crystal  symmetry  method  result  lab value
GaZn  I4_1md  r2SCAN  crystallographic density Dx 6.82 g/cc; formation energy ΔEcp relative to the most competing phases 66 meV per atom; E_coh per atom 2.09 eV atom⁻¹; density of states at the Fermi energy 0.24 per eV per atom  -
Bi3In5  I4/mcm  r2SCAN+rVV10  crystallographic density Dx 8.85 g/cc; E_coh per atom 2.58 eV atom⁻¹; density of states at the Fermi energy 0.486 per eV per atom  -
CaNNbO2  Pmc2_1  r2SCAN  crystallographic density Dx 4.80 g/cc; formation energy ΔEcp relative to the most competing phases 8 meV per atom; E_coh per atom 6.34 eV atom⁻¹  -
C49 Si2Ti  -  r2SCAN  crystallographic density Dx 4.07 g/cc; formation energy ΔEcp relative to the most competing phases -14 meV per atom; E_coh per atom 5.21 eV atom⁻¹; density of states at the Fermi energy 0.24 per eV per atom  density = 3.9 g/cm³ (C49)
YAg  Cmcm  r2SCAN  crystallographic density Dx 6.63 g/cc; formation energy ΔEcp relative to the most competing phases 25 meV per atom; E_coh per atom 3.79 eV atom⁻¹; density of states at the Fermi energy 0.88 per eV per atom  -
ScCr(BO3)2  R-3  r2SCAN+U  crystallographic density Dx 3.81 g/cc; formation energy ΔEcp relative to the most competing phases 2 meV per atom  -
MgAl2Zr7N11  Cm  r2SCAN  crystallographic density Dx 5.67 g/cc; formation energy ΔEcp relative to the most competing phases 66 meV per atom; E_coh per atom 6.55 eV atom⁻¹; density of states at the Fermi energy 0.18 per eV per atom  -
MoO4Sn  Cmmm  r2SCAN  crystallographic density Dx 6.52 g/cc; formation energy ΔEcp relative to the most competing phases 98 meV per atom; E_coh per atom 5.27 eV atom⁻¹  -
BiPd2  P6_3/mmc  r2SCAN+rVV10  crystallographic density Dx 12.70 g/cc; E_coh per atom 4.03 eV atom⁻¹; density of states at the Fermi energy 0.449 per eV per atom  -
Mg2HgTe3  P61  r2SCAN  crystallographic density Dx 5.09 g/cc; formation energy ΔEcp relative to the most competing phases 13 meV per atom; E_coh per atom 2.54 eV atom⁻¹  -
In2SSe2  P6_1  r2SCAN+rVV10  crystallographic density Dx 5.04 g/cc; formation energy ΔEcp relative to the most competing phases 13 meV per atom; E_coh per atom 3.43 eV atom⁻¹  -
N5Sc4Ti  I4/m  r2SCAN  crystallographic density Dx 4.51 g/cc; formation energy ΔEcp relative to the most competing phases 7 meV per atom; density of states at the Fermi energy 0.18 per eV per atom  -
LiO6SbW  Pbcn  r2SCAN  crystallographic density Dx 6.81 g/cc; formation energy ΔEcp relative to the most competing phases 59 meV per atom; E_coh per atom 5.21 eV atom⁻¹  -
C8GaTi7  Fm-3m  r2SCAN  crystallographic density Dx 5.09 g/cc; formation energy ΔEcp relative to the most competing phases 231 meV per atom; E_coh per atom 6.66 eV atom⁻¹; density of states at the Fermi energy 0.28 per eV per atom  -
BBe3Ni2  R-3m  r2SCAN  crystallographic density Dx 5.54 g/cc; E_coh per atom 4.78 eV atom⁻¹; density of states at the Fermi energy 0.304 per eV per atom  -
Cs6Ba2Pd  P-3m1  r2SCAN+rVV10  crystallographic density Dx 2.64 g/cc; formation energy ΔEcp relative to the most competing phases 48 meV per atom; E_coh per atom 1.60 eV atom⁻¹; density of states at the Fermi energy 0.94 per eV per atom  -